4H-SiC, Mg_Si–V_Si, 4H polytype, charge state +1, S = 3/2, both on quasi-cubic Si sites, approximately C1 symmetry by HSE (remark: a state with opposed spins is lower; the ground state is unsure) → net spin magnetization summed over all C sites 2.80 electrons, net spin magnetization summed over all Mg sites 0.05 electrons, net spin magnetization summed over all Si sites 0.15 electrons
diamond cubic Si [Fd-3m], C_i–C_i, spin-1/2 center with charge -1, near-Cs symmetry by DD-PBE0 on HSE06 geometries → net spin magnetization summed over all C sites 0.51 electrons, net spin magnetization summed over all Si sites 0.49 electrons
alpha-quartz SiO2 [P3221], C on O's site next to Sn on Si's site, charge +1, spin 1/2, about C1 symmetry by PBEsol on HSE06 geometries (remark: this charge is never the stable one) → net spin magnetization summed over all C sites 0.66 electrons, net spin magnetization summed over all O sites 0.24 electrons, net spin magnetization summed over all Si sites 0.06 electrons, net spin magnetization summed over all Sn sites 0.03 electrons
diamond (C), Cl_C center, charge -1, spin 1, about C2v symmetry by r²SCAN on HSE06 geometries → net spin magnetization summed over all C sites 1.65 electrons, net spin magnetization summed over all Cl sites 0.35 electrons
beta-Si3N4, C_i center, spin-1/2 center with charge -1, near-Cs symmetry by HSE → net spin magnetization summed over all C sites 0.03 electrons, net spin magnetization summed over all N sites 0.91 electrons, net spin magnetization summed over all Si sites 0.06 electrons